Computed values

Task: estimate the r2SCAN meta-GGA result for a (31-1)-oriented surface of Zn2Ti3O8 (C2/m) (outermost layer O, subsurface O and Ti, from the bulk band edges).
Answer: electron affinity 4.67 eV

Q: What does r2SCAN meta-GGA give for the (001) surface of AgCuS (Pnma) (ending in S over Ag, from the bulk band edges)?
A: The electron affinity is 4.59 eV.

Q: What does HSE06 hybrid DFT give for the (010) surface of C16H14N2O4Pb (C2/c) (ending in 2 O over 2 H, from the bulk band edges)?
A: The electron affinity is 3.64 eV.

Task: estimate the HSE06 hybrid DFT result for a (100)-oriented surface of zircon-type GdVO4 (outermost layer O, subsurface GdVO2, from the bulk band edges).
Answer: electron affinity 4.12 eV

Q: What does r²SCAN+rVV10 give for a (0001)-oriented surface of CaZn2Sb2 (P-3m1) (outermost layer Zn, subsurface Sb, from the bulk band edges)?
A: The electron affinity is 4.22 eV.

Task: estimate the HSE06 hybrid DFT result for a (11-1)-oriented surface of Cs3NaPt2(CN)8·3H2O (C2/c) (outermost layer N, subsurface C, NH, Cs (out of CsC), C, H, Pt (out of PtN), a half layer of C2O2, N (out of PtN), C (out of CsC), Cs, N and H, from the bulk band edges).
Answer: electron affinity 3.32 eV

Q: What does HSE06 hybrid DFT give for a (100)-oriented surface of wurtzite-derived CdGeN2 (outermost layer N, subsurface CdGe, from the bulk band edges)?
A: The electron affinity is 4.12 eV.

Q: What does HSE06 hybrid DFT give for a (0001)-oriented surface of KPt2S3 (R-3m) (outermost layer K, subsurface 3 S, from the bulk band edges)?
A: The electron affinity is 1.67 eV.

Q: What does HSE06 hybrid DFT give for the (01-12) surface of LiHF2 (R-3m) (ending in F over LiH, from the bulk band edges)?
A: The electron affinity is -0.17 eV.

Task: estimate the r2SCAN meta-GGA result for a (101)-oriented surface of triclinic Ca5(AsO4)3F apatite (outermost layer a half layer of O, subsurface Ca, a half layer of O and O, from the bulk band edges).
Answer: electron affinity 1.72 eV

Q: What does r2SCAN meta-GGA give for a (100)-oriented surface of cubic GeV4S8 (outermost layer 2 S, subsurface 2 S and 2 V, from the bulk band edges)?
A: The electron affinity is 5.15 eV.

Task: estimate the HSE06 hybrid DFT result for the (0001) surface of CsTa3O6(SeO3)2 (P-3m1) (ending in half a plane of Cs over 3 O, from the bulk band edges).
Answer: electron affinity 2.22 eV

Q: What does HSE06 hybrid DFT give for a (100)-oriented surface of high-BaSi2O5 (outermost layer a half layer of O, subsurface a half layer of SiO, a half layer of SiO, a half layer of O and O, from the bulk band edges)?
A: The electron affinity is 1.95 eV.

Task: estimate the r2SCAN meta-GGA result for a (11-1)-oriented surface of CuGaSeS (Cc) (outermost layer Se, subsurface Ga, Se and Ga, from the bulk band edges).
Answer: electron affinity 4.23 eV

Q: What does HSE06 hybrid DFT give for a (0001)-oriented surface of In6WO12 (R-3) (outermost layer 3 O, subsurface 3 O and 3 In, from the bulk band edges)?
A: The electron affinity is 4.36 eV.

Task: estimate the HSE06 hybrid DFT result for a (100)-oriented surface of cubic SrSnO3 (outermost layer SrO, subsurface SnO2, from the bulk band edges).
Answer: electron affinity 2.31 eV

Q: What does r²SCAN+rVV10 give for a (101)-oriented surface of Cs2WS4 (Pnma) (outermost layer 2 S, subsurface Cs, from the bulk band edges)?
A: The electron affinity is 3.27 eV.

Q: What does HSE06 hybrid DFT give for the (011) surface of Gd5Y3O12 (I212121) (ending in GdO3 over GdY, GdO3 and GdO2, from the bulk band edges)?
A: The electron affinity is 0.22 eV.

Task: estimate the r2SCAN meta-GGA result for a (110)-oriented surface of TiSnO4 (I41md) (outermost layer 2 O, subsurface TiSn, from the bulk band edges).
Answer: electron affinity 5.68 eV

Q: What does HSE06 hybrid DFT give for a (102)-oriented surface of Ruddlesden–Popper NaLaTiO4 (outermost layer Na, subsurface O, from the bulk band edges)?
A: The electron affinity is 1.86 eV.

Q: What does HSE06 hybrid DFT give for a (01-1)-oriented surface of AgAuF5 (P-1) (outermost layer F, subsurface F and AgAuF, from the bulk band edges)?
A: The electron affinity is 6.76 eV.

Q: What does r²SCAN+rVV10 give for a (100)-oriented surface of In4Te3 (Pnnm) (outermost layer In, subsurface In and InTe3, from the bulk band edges)?
A: The electron affinity is 3.84 eV.

Q: What does r²SCAN+U give for a (11-20)-oriented surface of Sr3NiPtO6 (R-3c) (outermost layer 2 Sr, subsurface 2 O, from the bulk band edges)?
A: The electron affinity is 0.25 eV.

Task: estimate the HSE06 hybrid DFT result for a (210)-oriented surface of Lu2TiO5 (Pnma) (outermost layer 4 O, subsurface O, from the bulk band edges).
Answer: electron affinity 2.29 eV

Task: estimate the r2SCAN meta-GGA result for a (110)-oriented surface of Ba2BiScO6 (Fm-3m) (outermost layer a half layer of O, subsurface Ba2BiScO2, from the bulk band edges).
Answer: electron affinity 4.21 eV

Experimentally, PbSe (Fm-3m) has an electron affinity of 4.2 eV.
Q: What does r²SCAN+rVV10 give for the (001) surface of PbSe (Cmcm) (ending in half a plane of PbSe over PbSe, from the bulk band edges)?
A: The electron affinity is 3.79 eV.

Task: estimate the HSE06 hybrid DFT result for the (010) surface of Ca2ScGaTe5 (Cmc21) (ending in Te over Te, from the bulk band edges).
Answer: electron affinity 4.43 eV

Task: estimate the HSE06 hybrid DFT result for a (001)-oriented surface of natrite (Na2CO3) (outermost layer a half layer of Na, subsurface 2 O, from the bulk band edges).
Answer: electron affinity -1.10 eV

Task: estimate the HSE06 hybrid DFT result for a (001)-oriented surface of Cu2NiO3 (Pmmn) (outermost layer Ni, subsurface O and 2 Cu, from the bulk band edges).
Answer: electron affinity 1.62 eV

Task: estimate the r2SCAN meta-GGA result for a (111)-oriented surface of half-Heusler TiCoSb (F-43m) (outermost layer Sb, subsurface Co, from the bulk band edges).
Answer: electron affinity 3.84 eV

Task: estimate the HSE06 hybrid DFT result for a (01-12)-oriented surface of norsethite BaMg(CO3)2 (R-3m) (outermost layer O, subsurface C, 2 O and BaMg, from the bulk band edges).
Answer: electron affinity 2.53 eV

Task: estimate the HSE06 hybrid DFT result for a (110)-oriented surface of chalcopyrite BeSiP2 (outermost layer BeSiP2, subsurface BeSiP2, from the bulk band edges).
Answer: electron affinity 4.16 eV